Simulation summary

We ran r2SCAN+rVV10 on a gain peak (mostly the Si-H stretch of SiH bonded to two Si) in the infrared difference spectrum (after less before, reacting groups only, field normal to the surface, 20 cm-1 line width) of the step H* + H* → H2(g) (with both atoms from the first of two neighbouring top atoms that aren't dimerised (SiH-H and SiH-H); each site atom also has an outer H) on Si(001)(2×1)-H (2.4 nm² surface cell) (remark: not checked against measurements; the product may have lower forms) and found that its infrared intensity gained (per cell, as that of one line of the same height) is 7.7 km/mol. When an O vacancy near the SiO2 interface on the polar faces of 4H-SiC (model 3) (3.2 Å from interface 1 on the amorphous SiO2 side, Si-face (0001) 4H-SiC/SiO2 interface, bonded to 2 Si atoms) is calculated with HSE (remark: one site in one model; shallow levels aren't counted), the stable charge across the gap of 4H-SiC is 0.00 e. When gaseous Pd(NH2)(acac) (name: (acetylacetonato)(amido)palladium) is calculated with ωB97X-D3(BJ), the Hirshfeld charge on the Pd atom is 0.62 e, the Hirshfeld charge on the amido ligand is -0.26 e and the Hirshfeld charge on the acetylacetonato ligand is -0.37 e. We ran r2SCAN+rVV10//rev-vdW-DF2 on the reaction Al(CH3)3* → Al(CH3)2* + CH3* on Al/Ni-terminated NiAl(110) precovered with 1.2 dmap per nm² (1.64 nm² cell, dmap: 1-dimethylamino-2-propoxide) (remark: the same calculation in rev-vdW-DF2 missed its lab check on clean surfaces' barriers; counts from the reactant's rearranged layer; the top may be too high, as its layer is in a higher form than the reactant's; the search may have missed a lower arrangement of the layer) and found that its energy of the transition state relative to the gas-phase reactant is -0.91 eV. When the dissociation of adsorbed O3 into adsorbed O2 and O on CO-precovered Rh(111) (9.9 CO per nm²) (supercell area of 1.01 nm²) is calculated with r2SCAN+rVV10//rev-vdW-DF2 (remark: the same calculation in rev-vdW-DF2 missed its lab check on clean surfaces' barriers; the slab's lower magnetic state isn't used), the reverse activation barrier from the separately adsorbed products is 2.15 eV and the energy of the transition state relative to the gas-phase reactant is -2.51 eV. When the reaction Si-O + HBr → Si-Br + H-O of one molecule with one Si-O bond in amorphous Si40O40N18C10H14 cell representing SiOCN with 11 at.% H (initial state with the molecule next to one 1.63 Å bond chosen for a low-lying TS, where the attacked Si has 4 O neighbors and the leaving O has 2 Si, at 144° to that bond) is calculated with r2SCAN+rVV10 (remark: the glass is a bond-switching model), the distance from the attacked Si to the leaving O is 1.63 Å, the distance from the attacked Si to the molecule's Br is 4.31 Å, the distance from the molecule's Br to the transferred H is 1.44 Å and the distance from the leaving O to the transferred H is 5.15 Å. We ran ωB97M-V/SMD//B3LYP-D4 with no outer waters on the aqueous conversion of [Ce(H2PO4)2(H2O)7]²⁺ (tricapped trigonal prismatic, singlet, ligand bound by 2 phosphoryl O, protonated at phosphoryl O ×4) to [Ce(H2PO4)2(H2O)6]²⁺ (square antiprismatic, singlet, ligand bound by 2 phosphoryl O, protonated at phosphoryl O ×4) (balanced by liquid water; ligand, in any protonation state: phosphate) (remark: not checked against measurements) and found that its standard Gibbs energy change at 25 °C is -9.4 kJ/mol. We ran r2SCAN with HSE06 band edges on the Ar interstitial (Ar_i) in ferroelectric LiNbO3 (dopant-favourable growth limit, μ_Ar − μ_Ar(elemental) = 0 eV) (remark: a lower state may be missing; not checked against measurements) and found that its formation energy with Fermi level at valence band top (charge +1) is 3.02 eV. When a defect pair of a substitutional La impurity at the Hf site and a substitutional La impurity at the Hf site (La_Hf–La_Hf) in monoclinic HfO2 (charge -1, spin 1/2, about C1 symmetry, nucleus: La with 7 O at 2.24 to 2.44 Å, part of the defect, 4.36 Å from the atom with the most spin) is calculated with r2SCAN on HSE06 geometries (remark: this charge is never the stable one), the net spin on the atom (in its Voronoi cell) is 0.002 electrons. When the reaction N2H4 → NHNH2* + H* (dissociative adsorption) on bare Ge(100), with buckled dimers (p(2×2)) (1.28 nm² cell) is calculated with r2SCAN+rVV10, the zero-point correction to the activation barrier (from the adsorbed state) is -0.21 eV, the zero-point correction to the transition-state energy (relative to the separated reactants) is -0.12 eV, the zero-point correction to the adsorption energy before reaction is 0.09 eV and the zero-point correction to the reaction energy (from the separated reactants to the product) is -0.08 eV. We ran rev-vdW-DF2//r2SCAN+rVV10 on the reaction Sn(PEt3)* + 4 F* → Sn vacancy + SnF4(PEt3)(g) at a top Sn atom (originally bonded to 6 F) on SnF4(001) (1.65 nm² cell) (remark: not checked against measurements; a state may be metastable) and found that its desorption energy of the etch product is 4.51 eV. When an In atom (with a share of the trapped electrons; neighbours O at 2.08, 2.17, 2.23 and 2.39 Å; nearest metal In at 2.96 Å; 3.98 Å from the defect) at an O vacancy holding one H (charge -1; as H on metal; the missing O was bonded to 4 Zn; nearest metals Zn at 1.8 Å, Zn at 1.9 Å, Zn at 2.1 Å, Zn at 2.1 Å and Ga at 3.5 Å) in amorphous In-Ga-Zn-O (In:Ga:Zn = 5:1:6) is calculated with r²SCAN (remark: a learned potential made the glass; it may ionize in a larger cell; metals trap two of the electrons, and in HSE06 such forms are almost never as stable as charge +1), the gain of s electrons in the atom's sphere (relative to the same atom without the defect) is 0.17.